Computed values

## rhombohedral Pt-Ti compound PtTi [R$\bar{3}$m]
HSE06 hybrid DFT results
remark: doubtful: it includes the strain energy of another functional's geometry
energy difference ΔE with respect to the P213 phase: 271.3 meV/atom